First-principles data

At the HSE06 ΔSCF on r2SCAN+rVV10 geometries level, an O atom (bonded to C) of intact adsorbed CO on pristine (-111) facet of m-HfO2 (adsorption density 0.76 nm⁻²) (remark: not checked against measurements; less sure, as electrons probably drifted into a level that the hole pulls down) shows an O 1s binding energy minus that of O bonded to C in gaseous CO of -1.52 eV.
According to RPBE//rev-vdW-DF2, the surface step Al(CH3)3(ads) → Al(CH3)2(ads) + CH3(ads) on Al/Rh-terminated RhAl(110) with a preadsorbed CH3 coverage of 7.9 nm⁻² (supercell area of 1.01 nm²) (remark: this method puts whole depositions too far uphill; an adsorbed state may be short-lived) has a ΔrE for separately adsorbed species of 2.74 eV.
At the r2SCAN level, Ti_i in zinc-blende SZn (remark: the spin is unsure; a lower state may be missing) shows a number of unpaired spins in charge state +4 of 0.0, a number of unpaired spins in charge state +3 of 1, a number of unpaired spins in charge state +2 of 2, a number of unpaired spins in charge state +1 of 3, a m_loc(Ti), q = +3, PAW-sphere projection of 0.83 μ_B and a m_loc(Ti), q = +2, PAW-sphere projection of 1.51 μ_B.
At the HSE06 (partly with r2SCAN force constants) + T-matrix and Boltzmann transport level, Ta_i in zinc-blende BP (defects of charge +1 at 1 × 10²⁰ cm⁻³, no scattering by free electrons or holes) (remark: the same calculation in r2SCAN missed its lab check on dopants that give free carriers; from a small supercell, whose images affect the defect strongly) shows a lattice contribution to thermal conductivity at 300 K including boundary scattering with Lb = 20 nm of 20.3 W/mK, a lattice contribution to thermal conductivity at 300 K including boundary scattering with Lb = 100 nm of 33.7 W/mK and a lattice contribution to thermal conductivity at 300 K including boundary scattering with Lb = 1000 nm of 44.1 W/mK.